Computed values

With harmonic transition-state theory on RPBE//rev-vdW-DF2, we obtain for SiH2OH(ads) → SiH2(ads) + OH(ads) on Mo(321) a log10(kf/s⁻¹) at 200 °C of 6.5, a log10(kf/s⁻¹) at 300 °C of 7.5, a log10(kf/s⁻¹) at 400 °C of 8.3 and a log₁₀(k_−1/s⁻¹), reverse step, per site with θ = 1 for each reacting adsorbate, T = 300 °C of 1.9.

Calculations on the reaction CH3C(CH2)OH* → CH3C(CH)OH* + H* on Ru(10-11) with harmonic transition-state theory on optB88-vdW//rev-vdW-DF2 (remark: the same calculation in rev-vdW-DF2 missed its lab check on barriers) yield a log10(kf/s⁻¹) at 200 °C of 10.2, a log10(kf/s⁻¹) at 300 °C of 10.8, a log10(kf/s⁻¹) at 400 °C of 11.1, a log₁₀(k_−1/s⁻¹), reverse step, per site with θ = 1 for each reacting adsorbate, T = 300 °C of 6.5 and a base-10 logarithm of the reactive sticking coefficient at 300 °C of 0.0.

With harmonic transition-state theory on rev-vdW-DF2, we obtain for the reaction CCCHCHCHO* + O* → CCCHCCHO* + OH* on Cu(111) (remark: this method missed its lab check on barriers) a lg(kf/s⁻¹) at 200 °C, site-normalised, unit coverages of 5.6, a lg(kf/s⁻¹) at 300 °C, site-normalised, unit coverages of 6.9, a lg(kf/s⁻¹) at 400 °C, site-normalised, unit coverages of 7.7 and a log₁₀(k_−1/s⁻¹), reverse step, per site with θ = 1 for each reacting adsorbate, T = 300 °C of 5.0.

Calculations on dissociation of cyclo[CCHCHCHCH]* into cyclo[CCCHCHCH]* and H* on the Al-terminated (001) slab of θ-CuAl2 with harmonic transition-state theory on optB88-vdW//rev-vdW-DF2 (remark: the same calculation in rev-vdW-DF2 missed its lab check on barriers; the surface itself rearranges) yield a log10(kf/s⁻¹) at 200 °C of 1.8, a log10(kf/s⁻¹) at 300 °C of 3.8, a log10(kf/s⁻¹) at 400 °C of 5.2 and a log₁₀(k_−1/s⁻¹), reverse step, per site with θ = 1 for each reacting adsorbate, T = 300 °C of 4.4.